crystal & symmetry & functional & remark & total energy with respect to the P63/mmc-ordered phase [meV atom⁻¹] \\
\hline
MgMoN2 & P-6m2 & rSCAN & doubtful: it includes the strain energy of another functional's geometry & 486.6 \\